[r2SCAN] LiMg2Pd3Sb3 (space group Imm2): least plasma energy over polarisations = 6.10 eV, share of sunlight that a flat surface absorbs = 28 %, plasmonic quality −ε1/ε2 at 633 nm = 3.80, reflectance at 633 nm = 84 %, transmittance of daylight through a film 10 nm thick = 82 %
[PBEsol] tetragonal Cu₄Li₆P₅ (space group I4̄), wavelength: 633, thickness: 10: least plasma energy over polarisations = 3.41 eV, ratio of the second-greatest to the greatest of the three principal plasma energies = 1, width of the clear window above the lowest plasmon = 0.00 eV, reflectance at 633 nm = 77 %, plasmonic quality −ε1/ε2 at 633 nm = 2.60, lightness L* = 78
[PBE] orthorhombic InLiSr (space group Pnma), wavelength: 300, thickness: 10: least plasma energy over polarisations = 1.73 eV, reflectance at 300 nm = 51 %, plasmonic quality −ε1/ε2 at 300 nm = 0.83, lightness L* = 85, redness a* = 0.00, yellowness b* = 4
[r2SCAN] tetragonal NaSb (space group P4/mmm), wavelength: 288, thickness: 10: least plasma energy over polarisations = 2.87 eV, ratio of the second-greatest to the greatest of the three principal plasma energies = 1, width of the clear window above the lowest plasmon = 0.28 eV, reflectance at 288 nm = 45 %, plasmonic quality −ε1/ε2 at 288 nm = 0.00, lightness L* = 87
[r2SCAN+rVV10] rhombohedral Rb₂C₆H (space group R3̄m): least plasma energy over polarisations = 0.91 eV, share of sunlight that a flat surface absorbs = 50 %, plasmonic quality −ε1/ε2 at 1064 nm = 5.52, reflectance at 1064 nm = 64 %, transmittance of daylight through a film 10 nm thick = 95 %, contrast of the reflectance between polarisations at 1064 nm = 89 points
[PBE] hexagonal Hf₂Ru₃Si (space group P6₃/mmc), wavelength: 450, thickness: 10: least plasma energy over polarisations = 2.17 eV, reflectance at 450 nm = 57 %, plasmonic quality −ε1/ε2 at 450 nm = 0.18, lightness L* = 82, redness a* = 0.00, yellowness b* = 3
[r2SCAN] RaAgAu (space group P-6m2), wavelength: 633, thickness: 10: least plasma energy over polarisations = 3.09 eV, ratio of the second-greatest to the greatest of the three principal plasma energies = 1, reflectance at 633 nm = 54 %, plasmonic quality −ε1/ε2 at 633 nm = 0.30, lightness L* = 80, redness a* = -4
[r2SCAN] SrAgCl (space group P4/nmm): least plasma energy over polarisations = 0.60 eV, share of sunlight that a flat surface absorbs = 44 %, plasmonic quality −ε1/ε2 at 633 nm = 0.13, reflectance at 633 nm = 52 %, transmittance of daylight through a film 10 nm thick = 74 %
[r2SCAN] trigonal Al₆LiPd₃ (space group P3̄m1): least plasma energy over polarisations = 6.39 eV, share of sunlight that a flat surface absorbs = 22 %, plasmonic quality −ε1/ε2 at 633 nm = 4.60, reflectance at 633 nm = 89 %, transmittance of daylight through a film 10 nm thick = 69 %
[r2SCAN+rVV10] orthorhombic CF₂Lu₂Os (space group Immm): least plasma energy over polarisations = 0.41 eV, share of sunlight that a flat surface absorbs = 58 %, plasmonic quality −ε1/ε2 at 633 nm = 0.00, reflectance at 633 nm = 32 %, contrast of the reflectance between polarisations at 633 nm = 25 points
[PBEsol] tetragonal CaCo₂Si₂ (space group I4/mmm), wavelength: 633, thickness: 10: least plasma energy over polarisations = 3.66 eV, reflectance at 633 nm = 47 %, plasmonic quality −ε1/ε2 at 633 nm = 0.09, lightness L* = 71, redness a* = 4, yellowness b* = -4
[PBEsol] hexagonal BaCd₂Li₃ (space group P6/mmm), wavelength: 555, thickness: 10: least plasma energy over polarisations = 3.78 eV, ratio of the second-greatest to the greatest of the three principal plasma energies = 0.79, width of the clear window above the lowest plasmon = 0.00 eV, reflectance at 555 nm = 69 %, plasmonic quality −ε1/ε2 at 555 nm = 0.99, lightness L* = 87
[PBEsol] SrBiI (space group P4/nmm), wavelength: 633, thickness: 10: least plasma energy over polarisations = 0.49 eV, width of the clear window above the lowest plasmon = 0.00 eV, reflectance at 633 nm = 59 %, plasmonic quality −ε1/ε2 at 633 nm = 0.00, lightness L* = 65, redness a* = 24
[PBEsol] LiAuSb (space group F-43m), wavelength: 633, thickness: 10: least plasma energy over polarisations = 6.28 eV, width of the clear window above the lowest plasmon = 0.00 eV, reflectance at 633 nm = 68 %, plasmonic quality −ε1/ε2 at 633 nm = 1.59, lightness L* = 69, redness a* = 27
[r2SCAN+rVV10] monoclinic AgCl₅Ga (space group C2): least plasma energy over polarisations = 0.10 eV, share of sunlight that a flat surface absorbs = 74 %, plasmonic quality −ε1/ε2 at 633 nm = 0.00, reflectance at 633 nm = 26 %, contrast of the reflectance between polarisations at 633 nm = 49 points
[r2SCAN] cubic Ba₂O₆SbSn (space group Fm3̄m): least plasma energy over polarisations = 3.66 eV, share of sunlight that a flat surface absorbs = 58 %, transmittance of daylight through a film 200 nm thick = 41 %